formula & case & theory & remark & barrier height from the adsorbed reactant to the transition state [eV] \\
\hline
cyclo[C(CHCH)CCCHCH]* → cyclo[C(CHC)CCCHCH]* + H* on Ru(10$\bar{1}$5) & - & r2SCAN+rVV10//rev-vdW-DF2 & the same calculation in rev-vdW-DF2 missed its lab check & 0.54 \\
Si$_{2}$H$_{6}$* → 2 SiH$_{3}$* on N(CH$_{3}$)$_{2}$-precovered Mo(110) (4.5 N(CH$_{3}$)$_{2}$/nm²) & surface cell area 1.12 nm² & optB88-vdW//rev-vdW-DF2 & the same calculation in rev-vdW-DF2 missed its lab check on clean surfaces' barriers; it may split as it lands; only an estimate, as no saddle converged & 1.01 \\